First-principles data

HfSSe (space group No. 10), two-dimensional structure, 1-layer by PBE+D3(BJ) → mean distance to the nearest neighbour 2.588 Å, height between the outermost atoms 3.256 Å, lattice constant a 3.673 Å, lattice constant b 6.349 Å
B2 CoFe (space group Pm-3m), (110) surface, 9.9 Å film by PBEsol → mean distance to the nearest neighbour 2.387 Å, distance between the film's outermost nuclei 7.971 Å, shortest distance between two atoms 2.326 Å
CdO<sub>2</sub>Zn(11-20) surface (space group No. 160), 3.4-Å-thick slab by PBE → mean distance to the nearest neighbour 1.915 Å, distance between the film's outermost nuclei 1.921 Å, shortest distance between two atoms 1.839 Å
Co<sub>2</sub>GeSi(100) surface (space group No. 4), 13.4-Å-thick slab by PBEsol → mean distance to the nearest neighbour 2.321 Å, distance between the film's outermost nuclei 12.17 Å, shortest distance between two atoms 2.267 Å
alpha-Ti(11-20) surface (space group No. 194), 10.3-Å-thick slab by PBE → mean distance to the nearest neighbour 2.772 Å, distance between the film's outermost nuclei 8.566 Å, shortest distance between two atoms 2.725 Å
B2 MnRh(110) surface, 8.5-Å-thick slab by PBEsol → mean distance to the nearest neighbour 2.535 Å, distance between the film's outermost nuclei 6.467 Å, shortest distance between two atoms 2.482 Å
AsF<sub>6</sub>Na(001) surface (space group No. 225), 4.0-Å-thick slab by PBEsol → mean distance to the nearest neighbour 1.826 Å, distance between the film's outermost nuclei 3.475 Å, shortest distance between two atoms 1.737 Å
STeZn<sub>2</sub>(11-20) surface (space group No. 160), 8.1-Å-thick slab by PBEsol → mean distance to the nearest neighbour 2.356 Å, distance between the film's outermost nuclei 7.000 Å, shortest distance between two atoms 2.260 Å
AsGePZn(11-20) surface (space group No. 160), 3.9-Å-thick slab by PBEsol → mean distance to the nearest neighbour 2.287 Å, distance between the film's outermost nuclei 2.605 Å, shortest distance between two atoms 2.247 Å
Cu<sub>2</sub>Th, (10-11)-cut slab, around 10 angstroms thick, outermost copper swapped out for gold by PBEsol → mean distance to the nearest neighbour 2.650 Å, height between the outermost atoms 8.347 Å, distance from a replaced site to the nearest atom of the rest of the film 2.571 Å
ScBiSb2Te6 (space group Pm), sheet, 2 layers by PBE+D3(BJ) → mean distance to the nearest neighbour 2.956 Å, height between the outermost atoms 17.49 Å, mean spacing of the layers 10.12 Å
WC-type MoN (space group P-6m2), (11-20) surface, 7.2 Å film by PBE → mean distance to the nearest neighbour 2.123 Å, distance between the film's outermost nuclei 5.622 Å, shortest distance between two atoms 2.073 Å
ScSe<sub>2</sub>Tl(11-20) surface (space group No. 166), 5.8-Å-thick slab by PBEsol → mean distance to the nearest neighbour 2.735 Å, distance between the film's outermost nuclei 4.324 Å, shortest distance between two atoms 2.540 Å
AlAs<sub>2</sub>Ga(11-20) surface (space group No. 156), 8.0-Å-thick slab by PBEsol → mean distance to the nearest neighbour 2.434 Å, distance between the film's outermost nuclei 6.480 Å, shortest distance between two atoms 2.412 Å
GeO<sub>4</sub>Zr(100) surface (space group No. 119), 7.6-Å-thick slab by PBEsol → mean distance to the nearest neighbour 1.876 Å, distance between the film's outermost nuclei 6.190 Å, shortest distance between two atoms 1.770 Å
Ag<sub>2</sub>Sc, (001)-cut slab, around 14 angstroms thick, outermost silver swapped out for zinc by PBE → mean distance to the nearest neighbour 2.914 Å, height between the outermost atoms 11.89 Å, distance from a replaced site to the nearest atom of the rest of the film 2.888 Å
NiPdSi<sub>2</sub>(100) surface (space group No. 4), 9.0-Å-thick slab by PBEsol → mean distance to the nearest neighbour 2.352 Å, distance between the film's outermost nuclei 8.078 Å, shortest distance between two atoms 2.309 Å
GaIn<sub>2</sub>P<sub>3</sub>(010) surface (space group No. 44), 6.1-Å-thick slab by PBEsol → mean distance to the nearest neighbour 2.441 Å, distance between the film's outermost nuclei 4.327 Å, shortest distance between two atoms 2.405 Å
TaNbFe4Al2 (space group R-3m), (11-20) surface, 4.2 Å film by PBE (remark: doubtful) → mean distance to the nearest neighbour 2.409 Å, distance between the film's outermost nuclei 2.283 Å, shortest distance between two atoms 2.371 Å
WP, (11-20) film, about 10 Å thick, with C for the outermost P by PBEsol → mean distance to the nearest neighbour 2.275 Å, height between the outermost atoms 7.417 Å, distance from a replaced site to the nearest atom of the rest of the film 2.059 Å
fcc Ru(111) surface, 13.2-Å-thick slab by PBE → mean distance to the nearest neighbour 2.639 Å, distance between the film's outermost nuclei 10.83 Å, shortest distance between two atoms 2.611 Å
GeO<sub>4</sub>Sn(010) surface (space group No. 18), 5.1-Å-thick slab by PBE → mean distance to the nearest neighbour 1.894 Å, distance between the film's outermost nuclei 4.302 Å, shortest distance between two atoms 1.807 Å
Al<sub>2</sub>InP<sub>3</sub>(11-20) surface (space group No. 156), 4.0-Å-thick slab by PBEsol → mean distance to the nearest neighbour 2.334 Å, distance between the film's outermost nuclei 2.680 Å, shortest distance between two atoms 2.296 Å
AlGa<sub>2</sub>N<sub>3</sub>(11-20) surface (space group No. 156), 9.5-Å-thick slab by PBEsol → mean distance to the nearest neighbour 1.877 Å, distance between the film's outermost nuclei 8.040 Å, shortest distance between two atoms 1.796 Å
fcc Pb(001) surface, 12.3-Å-thick slab by PBEsol → mean distance to the nearest neighbour 3.425 Å, distance between the film's outermost nuclei 9.759 Å, shortest distance between two atoms 3.409 Å
rock-salt OZn(110) surface (space group No. 225), 10.7-Å-thick slab by PBE → mean distance to the nearest neighbour 2.097 Å, distance between the film's outermost nuclei 9.075 Å, shortest distance between two atoms 2.051 Å
CoOPtSe(11-20) surface (space group No. 160), 7.7-Å-thick slab by PBEsol → mean distance to the nearest neighbour 2.008 Å, distance between the film's outermost nuclei 6.724 Å, shortest distance between two atoms 1.823 Å
AsK<sub>4</sub>PZn(11-20) surface (space group No. 160), 14.1-Å-thick slab by PBEsol → mean distance to the nearest neighbour 2.793 Å, distance between the film's outermost nuclei 11.41 Å, shortest distance between two atoms 2.194 Å
Cu<sub>3</sub>Ni, (111)-cut slab, around 8 angstroms thick, outermost copper swapped out for platinum by PBEsol → mean distance to the nearest neighbour 2.488 Å, height between the outermost atoms 6.431 Å, distance from a replaced site to the nearest atom of the rest of the film 2.503 Å
HfW(110) surface (space group No. 221), 11.6-Å-thick slab by PBEsol → mean distance to the nearest neighbour 2.767 Å, distance between the film's outermost nuclei 9.399 Å, shortest distance between two atoms 2.720 Å
SSe<sub>3</sub>SnTi (space group No. 6), two-dimensional structure, 1-layer by r2SCAN+D3(BJ) → mean distance to the nearest neighbour 2.532 Å, height between the outermost atoms 3.120 Å, lattice constant a 3.597 Å, lattice constant b 6.483 Å
LaPd2Ge2 (space group I4/mmm), (100) surface, 8.8 Å film by PBE → mean distance to the nearest neighbour 2.637 Å, distance between the film's outermost nuclei 6.985 Å, shortest distance between two atoms 2.499 Å